{"formula": "CCHCHC* on Co(0001)", "xc": "rev-vdW-DF2", "shortest bond from adsorbate C to surface Co [Å]": 1.83, "longest C-C bond length within the adsorbate [Å]": 1.46, "C-H bond length within the adsorbate [Å]": 1.09}
{"formula": "CH2NC adsorbed on the Al/Co-terminated CoAl(110) surface", "xc": "rev-vdW-DF2", "shortest bond from adsorbate C to surface Co [Å]": 1.87, "shortest bond from adsorbate C to surface Al [Å]": 2.45, "C-N bond length within the adsorbate [Å]": 1.28, "longest C-H bond length within the adsorbate [Å]": 1.10}
{"formula": "star-C4 adsorbed on Co/Si-terminated CoSi(100)", "case": "star-C4: three bare carbon atoms around a fourth", "xc": "rev-vdW-DF2", "shortest bond from adsorbate C to surface Co [Å]": 1.82, "shortest bond from adsorbate C to surface Si [Å]": 1.81, "longest C-C bond length within the adsorbate [Å]": 1.48}